DFT results

crystal	space group	system	functional	remark	ΔEf [eV/atom]
Tl2Te5	No. 87	-	PBE	-	-0.03
V3TiS4Se4	No. 187	-	r2SCAN+rVV10	doubtful: it includes the strain energy of another functional's geometry	-1.04
CuSn2SbCl8	No. 99	-	SCAN	doubtful: it includes the strain energy of another functional's geometry	-0.74
TiTa2C3	P-3m1	-	MACE-MPA-0 (machine-learned potential)	-	-0.77
RuCoPtSi6	I4mm	-	PBE	doubtful: it includes the strain energy of another functional's geometry	-0.39
NaSrVO4	Pnma	-	PBE+U	-	-2.75
Tl2SbCl	No. 187	-	PET-MAD-S 1.6 (machine-learned potential)	doubtful: it includes the strain energy of another functional's geometry	-0.28
ordered CoNiSi0.5Ge0.5	No. 6	-	PBE	-	-0.30
BaReO3	P63mc	-	PBEsol	-	-1.98
ordered Sn1.5Ge0.5C	No. 119	-	revPBE	-	0.66
Mn2Co2N	No. 65	-	PET-OMat-S (machine-learned potential)	-	-0.12
AlTaO4	No. 115	-	PBE	-	-2.75
YNi4In8	I4/mmm	-	PBE	-	-0.16
Sb2AlP2As	No. 156	-	MACE-MPA-0 (machine-learned potential)	doubtful: it relaxed to a cell whose proportions differ from the given one's by over 8%	-0.08
NbSTe	P-3m1	P3m1 order with 25% unlike pairs	rev-vdW-DF2	doubtful: it includes the strain energy of another functional's geometry	-0.77
Fe2PtPdNi4	No. 47	-	PBE	doubtful: it includes the strain energy of another functional's geometry	-0.11
ordered AlP0.5Sb0.5	No. 115	-	PBE+D4	-	-0.28
ScBi2FeO6	R3	-	PBE	-	-1.68
ordered Si0.5Sn0.5	No. 225	-	PET-OMAD-S (machine-learned potential)	-	0.26
ScFeAl2O6	No. 164	-	PBEsol	not the ground state	-2.72
Cd2GeSiO6	R3	-	LAK	doubtful: it includes the strain energy of another functional's geometry	-1.99
2H-CuInO2	-	-	PBE	-	-1.14
Mn2Fe2PbO8	No. 14	-	PBE+U	-	-1.62
SnBiSbS4	R3m	-	PET-MAD-S 1.6 (machine-learned potential)	doubtful: it includes the strain energy of another functional's geometry	-0.35
GeSc4Te7	No. 164	-	rVV10	-	-0.96
AuIn3As2Se2	No. 115	-	PET-OMAD-S (machine-learned potential)	-	-0.22
ZrMoSi4	No. 3	-	LAK	doubtful: it includes the strain energy of another functional's geometry	-0.33
AuCu2AsTe4	No. 111	-	PW91	-	0.15
RuFe	No. 8	-	MACE-MPA-0 (machine-learned potential)	-	0.14
In3NTe3	No. 189	-	r2SCAN	doubtful: it includes the strain energy of another functional's geometry	0.12
Sr3CaV2O9	No. 190	-	PBE+U	-	-2.99
ordered CaCl1.5Br0.5	No. 187	-	PBEsol	-	-2.20